O in place of one Ir atom in the top plane of the Ir(100) surface, O relaxes off the site / r²SCAN+rVV10 on rescaled rev-vdW-DF2 geometries (remark: the same calculation in rev-vdW-DF2 missed its lab check on pure metals; the real surface reconstructs, unlike this one; metastable, as the impurity lies lower away from the site) / substitution energy (O taken from gaseous H2O minus H2, Ir returned to solid Ir): 1.00 eV / segregation energy (from the like site 3.8 Å deep, negative if this site is favored): -3.41 eV
Ge-substituted Al(111) (one host atom replaced in the top layer) / RPBE on rescaled rev-vdW-DF2 geometries (remark: the same calculation in rev-vdW-DF2 missed its lab check on pure metals) / substitution energy (Ge taken from solid Ge, Al returned to solid Al): 0.10 eV / segregation energy (from the like site 4.7 Å deep, negative if this site is favored): -0.35 eV
one Ta atom filling a monovacancy 4.6 Å beneath the Nb(110) surface / r²SCAN+rVV10 on rescaled rev-vdW-DF2 geometries (remark: the same calculation in rev-vdW-DF2 missed its lab check on pure metals) / substitution energy (Ta taken from solid Ta, Nb returned to solid Nb): -0.02 eV
substitutional As at the Ta site 4.0 Å below the Al-terminated Al3Ta(110) surface, As displaced from the lattice site after relaxation / BEEF-vdW on rescaled rev-vdW-DF2 geometries (remark: the same calculation in rev-vdW-DF2 missed its lab check on pure metals) / substitution energy (As taken from gaseous AsH3 minus 3/2 H2, Ta returned to solid Ta): 1.64 eV
IrAl(110) slab with one Sn atom substituted at the Ir site 0.3 Å below its Al/Ir-terminated surface / BEEF-vdW on rescaled rev-vdW-DF2 geometries (remark: the same calculation in rev-vdW-DF2 missed its lab check on pure metals) / substitution energy (Sn taken from solid α-Sn, Ir returned to solid Ir): 0.86 eV / segregation energy (from the like site 4.4 Å deep, negative if this site is favored): -3.24 eV
substitutional boron impurity on a host site 2.2 Å below the stepped (211) face of rhodium, B displaced from the lattice site after relaxation / rev-vdW-DF2 (remark: this method missed its lab check on pure metals) / substitution energy (B taken from gaseous BH3 minus 3/2 H2, Rh returned to solid Rh): -0.63 eV / segregation energy (from the like site 4.5 Å deep, negative if this site is favored): -0.78 eV
NiSi(111) slab with one F atom substituted at the Si site 4.9 Å below its Ni/Si-terminated surface, shortest axis b, longest axis c / RPBE on rescaled rev-vdW-DF2 geometries (remark: the same calculation in rev-vdW-DF2 missed its lab check on pure metals) / substitution energy (F taken from gaseous HF minus ½ H2, Si returned to solid Si): 2.93 eV
P in place of one Si atom 3.8 Å below the Co/Si-terminated CoSi2(110) surface / BEEF-vdW on rescaled rev-vdW-DF2 geometries (remark: the same calculation in rev-vdW-DF2 missed its lab check on pure metals) / substitution energy (P taken from gaseous PH3 minus 3/2 H2, Si returned to solid Si): -0.05 eV
Sb in place of one Si atom 2.5 Å below the Si-terminated tetragonal MoSi2(112) surface / r²SCAN+rVV10 on rescaled rev-vdW-DF2 geometries (remark: the same calculation in rev-vdW-DF2 missed its lab check on pure metals) / substitution energy (Sb taken from gaseous SbH3 minus 3/2 H2, Si returned to solid Si): 0.81 eV / segregation energy (from the like site 4.4 Å deep, negative if this site is favored): 0.33 eV
one C atom filling a monovacancy 1.5 Å beneath the W(100) surface, C displaced from the lattice site after relaxation / r²SCAN+rVV10 on rescaled rev-vdW-DF2 geometries (remark: the same calculation in rev-vdW-DF2 missed its lab check on pure metals; metastable, as a structure with a displaced host atom lies over 1 eV lower) / substitution energy (C taken from gaseous CH4 minus 2 H2, W returned to solid W): 2.00 eV / segregation energy (from the like site 4.6 Å deep, negative if this site is favored): -2.62 eV
stepped Mo(321) slab with one Sb-for-Mo substitution in its topmost atomic plane / rev-vdW-DF2 (remark: this method missed its lab check on pure metals) / substitution energy (Sb taken from gaseous SbH3 minus 3/2 H2, Mo returned to solid Mo): -3.90 eV / segregation energy (from the like site 4.0 Å deep, negative if this site is favored): -3.32 eV
Si-terminated ZrSi2(021) surface with one Si atom at 0.4 Å depth replaced by Al, axes c < a < b / r²SCAN+rVV10 on rescaled rev-vdW-DF2 geometries (remark: the same calculation in rev-vdW-DF2 missed its lab check on pure metals) / substitution energy (Al taken from solid Al, Si returned to solid Si): 0.49 eV / segregation energy (from the like site 5.3 Å deep, negative if this site is favored): 0.16 eV